Calculated properties

Crystal, Functional, Remark, Result
"HfZrO4 (001) [P-1] [baddeleyite (001)] covered by Cu (110) [Fm-3m], lattice match 2", r2SCAN+rVV10, this method failed a lab check: work of separation, ideal work of separation 1.24 J m-2
Mo(110) on Ta2O5(100) (B-type pentoxide structure), r2SCAN+rVV10, this method failed a lab check: a work of adhesion's change between two substrates, ideal work of separation 1.91 J m-2; work of adhesion (lesser of the work of separation and twice the metal surface energy) 1.91 J m-2; wetting angle 116 °